Calculated properties

PET-MAD-S 1.6 (machine-learned potential) run on GaAl2N3 (space group P63mc), +3.6% shear deformation between [1-100] and [0001] finished: energy relative to the unstrained cell = 4.539 meV/atom, shear stress = 3.817 GPa
MACE-MPA-0 (machine-learned potential) run on ordered HfSn0.5Ge0.5O4 (space group Immm), -0.8% (001) biaxial strain finished: energy relative to the unstrained cell = 2.529 meV/atom, mean in-plane stress, positive in tension = -4.312 GPa
PBEsol run on Pb2HfZrO6 (space group R3m), -0.5% uniaxial strain along [11-20] finished: energy relative to the unstrained cell = 0.241 meV/atom, uniaxial stress, positive in tension = -0.920 GPa
r2SCAN+D3(BJ) run on HfSSe (space group R3m), uniaxial [1-100] strain of +2.4%, laterally clamped finished: energy relative to the unstrained cell = 5.938 meV/atom, uniaxial stress, positive in tension = 3.450 GPa